Calculated properties

Formula	Case	Method	Remark	Energy of substitutional O relative to the lowest-energy O configuration there [eV]	Energy penalty for interstitial occupancy by O relative to its most stable state there [eV]
grain-boundary diffusion of O along the (11-22)[1-100] symmetric tilt boundary of hcp Ru	-	PBEsol	the same calculation in r2SCAN missed its lab check	0.47	0.00
O diffusion along the coincidence interface of Cu(111) with bcc Ta(110)	matched at 14:10 surface cells, rotated by 10.2°, Ta strained by 3.1% and -2.7%	r²SCAN	this method missed its lab check; an idealized interface	0.90	0.00
O diffusion along the coincidence interface of Rh(111) with O-terminated α-quartz SiO2(0001)	13:4 heterointerface supercell, azimuthal angle 13.9°, misfit strain of -1.5% and -1.5% accommodated in SiO2	r²SCAN	this method missed its lab check; an idealized interface	0.16	0.00
lattice diffusion of O in Rh	-	RPBE+D4	the same calculation in r2SCAN missed its lab check	0.38	0.00
O diffusion along the coincidence interface of Rh(111) with Al-terminated α-Al2O3(0001)	3:1 heterointerface supercell, azimuthal angle 30°, misfit strain of -2.2% and -2.2% accommodated in Al2O3	r²SCAN	this method missed its lab check; an idealized interface; the cell's two interfaces act on each other across the thin layer	0.28	0.00